Calculated properties

TlOCN (Ima2)
functional: rev-vdW-DF2
density: 5.77 g/cm³
energy above competing phases: 96 meV/atom

KPd₂Si₂ (I4/mmm, no. 139)
functional: DFT-PBE
density: 5.32 g/cm³
energy above competing phases: 121 meV/atom
cohesive energy: 3.84 eV/atom
states at Fermi level: 0.44 per eV per atom

2H-YCuO₂ (P6₃/mmc, no. 194)
functional: DFT-r2SCAN
density: 5.00 g/cm³
energy above competing phases: 20 meV/atom
cohesive energy: 6.02 eV/atom

NaZnAs (Pnma, no. 62)
functional: r2SCAN+rVV10
density: 4.77 g/cm³
energy above competing phases: -102 meV/atom
cohesive energy: 2.49 eV/atom

K₂HfSe₃ (P-31m, no. 162)
functional: r2SCAN+rVV10
density: 4.83 g/cm³
energy above competing phases: 25 meV/atom
cohesive energy: 4.32 eV/atom

Zr4P3Te (P-6m2)
functional: DFT-PBEsol
density: 6.26 g/cm³
states at Fermi level: 0.35 per eV per atom

AuTlAs2 (C2/m)
functional: DFT-r2SCAN
density: 8.33 g/cm³
energy above competing phases: 45 meV/atom
states at Fermi level: 0.10 per eV per atom

Li2ZrS3 (P-1)
functional: DFT-r2SCAN
density: 3.13 g/cm³
energy above competing phases: 22 meV/atom
cohesive energy: 4.66 eV/atom

Pd₃In (Pm-3m, no. 221)
functional: DFT-r2SCAN
density: 11.27 g/cm³
energy above competing phases: 30 meV/atom
cohesive energy: 4.15 eV/atom
states at Fermi level: 0.75 per eV per atom

LiAuAs₂I₈ (P-1, no. 2)
functional: DFT-r2SCAN
density: 4.94 g/cm³
energy above competing phases: 33 meV/atom
cohesive energy: 2.09 eV/atom

magnesium indium telluride (MgIn₂Te₄) (I-4, no. 82)
functional: rev-vdW-DF2
density: 5.11 g/cm³
energy above competing phases: -16 meV/atom
measured: MgIn2Te4 (β-Cu2HgI4 type, I-42m): density = 5.39 g/cm³

CsPt₂AuTe₄ (Cmmm, no. 65)
functional: DFT-PBE
density: 6.24 g/cm³
energy above competing phases: 124 meV/atom
cohesive energy: 3.45 eV/atom

Cu2SnTe3 (Pm)
functional: rev-vdW-DF2
density: 6.75 g/cm³
energy above competing phases: 24 meV/atom
states at Fermi level: 0.38 per eV per atom
measured: Cu2SnTe3 (phase not stated): density = 6.31 g/cm³ (X-ray)

Hg₄TaCl₆ (P-31m, no. 162)
functional: r2SCAN+rVV10
density: 7.26 g/cm³
energy above competing phases: 15 meV/atom
cohesive energy: 2.77 eV/atom
states at Fermi level: 0.12 per eV per atom

SrCoGe (P4/nmm)
functional: r2SCAN+rVV10
density: 5.06 g/cm³
energy above competing phases: 136 meV/atom
cohesive energy: 4.02 eV/atom
states at Fermi level: 0.55 per eV per atom

CsAgTa₂O₆ (R3m, no. 160)
functional: DFT-r2SCAN
density: 8.68 g/cm³
cohesive energy: 6.05 eV/atom